DFT results

Formula	Space group	Case	Functional	Remark	E_form [eV per atom]	experimental value
CH4As2Te	P21/c	-	LDA	doubtful: it includes the strain energy of another functional's geometry	0.56	-
Sr2NiCu	P63/mmc	-	vdW-DF2	-	-0.28	-
Ta3Pt2	I4/mmm	-	MACE-MPA-0 (machine-learned potential)	-	-0.51	-
GaAl3P3Sb	R3m	-	PBEsol	-	-0.37	-
Hf3PtSe8	P-3m1	-	r2SCAN+D3(BJ)	-	-1.28	-
CaTlO6I	P312	-	HSE06	-	-1.11	-
Sn3HgSTe3	R3m	-	MACE-MPA-0 (machine-learned potential)	-	-0.27	-
C18H12AuS12	P-1	-	optB88-vdW	doubtful: it includes the strain energy of another functional's geometry	0.03	-
YNi2Pb	P63/mmc	-	LDA	doubtful: it includes the strain energy of another functional's geometry	-0.36	-
Nb2SC MAX phase	P63/mmc	-	PBEsol	-	-0.94	-
InGaP2	Pmm2	-	PBEsol	-	0.13	-
Ag2ZnSnS3Te	Cm	Cm order with 50% unlike pairs	r²SCAN	-	-0.37	-
PtCo3Al4	P4/mmm	-	r2SCAN+rVV10	-	-0.66	-
vanadium(IV) carbide	P63/mmc	started as wurtzite	HSE06	doubtful: it includes the strain energy of another functional's geometry	-0.47	VC (Fm-3m): formation enthalpy -100.9 kJ/mol (298 K)
Sc2Ti2CrAl3	I-4m2	-	RPA@r2SCAN	-	-0.28	-
silver zinc phosphate	I-4	-	PBEsol	-	-1.63	-